Computed values

InGaZnO4 (amorphous), In atom (bonded to 5 O and 1 H; to 5 O without the defect; 2.39 Å from the defect) at an O vacancy holding two H (charge +2; as one H on metal and a hydroxyl; the missing O was bonded to 1 In, 1 Ga and 1 Zn; nearest metals Ga at 1.8 Å, In at 2.4 Å, Zn at 2.5 Å, Zn at 3.0 Å and Ga at 3.6 Å)
functional: LAK on r²SCAN geometries
remark: such values missed their lab check, which had only other elements; a learned potential made the glass
quadrupole coupling C_Q of ¹¹⁵In: -321 MHz

amorphous In-Ga-Zn oxide (In:Ga:Zn = 10:1:1), In atom (bonded to 6 O; 3.42 Å from the defect) at an O vacancy holding one H (charge +1; as H on metal; the missing O was bonded to 4 In; nearest metals In at 2.2 Å, In at 2.2 Å, In at 2.3 Å, In at 2.3 Å and In at 3.4 Å)
functional: r2SCAN
remark: such values missed their lab check, which had only other elements; a learned potential made the glass
quadrupole coupling C_Q of ¹¹⁵In: 134 MHz
field-gradient asymmetry η: 0.45

amorphous In-Ga-Zn oxide (In:Ga:Zn = 4:2:3), In atom (bonded to 6 O at 2.06 to 2.32 Å), defect-free, quenched sample 3
functional: r²SCAN with semicore states
remark: such values missed their lab check, which had only other elements; a learned potential made the glass
quadrupole coupling C_Q of ¹¹⁵In: -310 MHz